When the reaction MoOCl4 → MoOCl3* + Cl* at a full inhibitor layer of bis(dimethylamino)dimethylsilane (bound by SiMe2(NMe2)2 → SiC6H17N2* + ½ H2; 2.0 per nm²), less one molecule per cell, on bare Mo(110) (1.54 nm² cell) is calculated with r²SCAN+rVV10, the shorter reacting Mo–Cl bond distance at the saddle point is 2.53 Å, the longer reacting Mo-Cl distance at the transition state is 2.80 Å and the r‡(Mo–Mo) of the reacting pair is 2.60 Å.
When the reaction MoCl5 → MoCl4* + Cl* at a full inhibitor layer of tris(dimethylamino)(methyl)silane (bound by SiMe(NMe2)3 → SiC5H15N2* + C2H6N*; 1.3 per nm²) on clean tungsten (110) surface (simulation cell cross-section 1.48 nm²) is calculated with r²SCAN+rVV10 (remark: the inhibitors move aside, over an unknown barrier), the Mo–Cl distance between the reacting atoms in the transition state is 3.00 Å, the Mo–W distance between the reacting atoms in the transition state is 2.62 Å and the Cl–W distance between the reacting atoms in the transition state is 2.55 Å.
When the reaction MoO2Cl2 → MoO2Cl* + Cl* at a full inhibitor layer of trimethoxy(phenyl)silane (bound by SiPh(OMe)3 → SiC8H11O2* + CH3O*; 1.1 per nm²), less one molecule per cell, on TiN(100) (clean surface) (simulation cell cross-section 1.78 nm²) is calculated with r²SCAN+rVV10, the Mo–Cl distance between the reacting atoms in the transition state is 3.91 Å and the Cl–Ti distance between the reacting atoms in the transition state is 2.76 Å.